r2SCAN predicts that a tetragonal Zr3Al2O(1 0 0) slab (space group #127) (remark: perhaps lowered by a distortion) has a specific surface energy of 1.48 J m⁻².